Calculated properties

A Ga atom (bonded to 3 N at 1.87 Å; 2.4 Å from the defect's centre; 6.0 Å into the Al0.25Ga0.75N from the interface at the N face (000-1) of GaN) at an N vacancy (charge +3; 6.1 Å into the Al0.25Ga0.75N from the interface at the Ga face (0001) of GaN) in a stack of commensurately strained Al0.25Ga0.75N on (0001) GaN was studied in HSE06 ΔSCF (remark: atoms' shifts narrowly missed their lab check; one small model of the interface; the alloy is an ordered stand-in), where its Ga 2p core-level shift relative to the same atom in the defect-free structure equals 1.93 eV.

Within LAK ΔSCF on r²SCAN geometries, a Ga atom (with a share of the trapped electrons; neighbours O at 1.87, 1.92 and 2.12 Å; nearest metal Ga at 2.59 Å; 4.32 Å from the defect) at interstitial H (charge -1; as a hydroxyl; nearest metals Zn at 2.2 Å, Zn at 2.4 Å, Ga at 2.5 Å, Ga at 3.0 Å and Ga at 3.0 Å) in a-GaZnO (Ga:Zn = 1:1) (remark: not checked against measurements; a learned potential made the glass; metals trap two of the electrons; includes a lasting rearrangement of the glass; without the cell's charged background, about 0.2 eV higher per unit of positive charge) is found to have an EB(Ga 2p) − ⟨EB(Ga 2p, defect-free film)⟩ of 0.11 eV.

A Ga atom (neighbours O at 1.82, 1.83 and 1.86 Å; H at 1.61 Å; nearest metal Ga at 3.02 Å; 1.61 Å from the defect) at an O vacancy holding one H (charge +1; as H on metal; the missing O was bonded to 1 In and 2 Ga; nearest metals Ga at 1.7 Å, In at 2.1 Å, Ga at 2.3 Å, Ga at 3.2 Å and Ga at 3.4 Å) in a-InGaO (In:Ga = 1:5) was studied in HSE06 ΔSCF on r²SCAN geometries (remark: not checked against measurements; a learned potential made the glass; without the cell's charged background, about 0.2 eV higher per unit of positive charge), where its EB(Ga 2p) − ⟨EB(Ga 2p, defect-free film)⟩ equals 0.53 eV.

A Ga atom (bonded to 3 N at 1.91 to 2.00 Å and 1 O at 1.94 Å; bonded to the added O; 1.2 Å into the Al0.25Ga0.75N from the interface at the N face (000-1) of Al0.25Ga0.75N) at an N dangling bond (backed by two Al and one Ga) with O in place of the N (charge 0; 1.0 Å into the Al0.25Ga0.75N from the interface at the N face (000-1) of Al0.25Ga0.75N) in a stack of Al0.25Ga0.75N/SiO2 heterostructure formed on the polar surfaces of Al0.25Ga0.75N was studied in PBEsol ΔSCF on HSE06 geometries (remark: atoms' shifts narrowly missed their lab check; one small model of the interface), where its Ga 2p core-level shift relative to the same atom in the defect-free structure equals 0.33 eV, its initial-state term of ΔEB(Ga 2p) relative to the same atom in the defect-free model equals 0.24 eV and its final-state term of ΔEB(Ga 2p) relative to the same atom in the defect-free model equals 0.09 eV.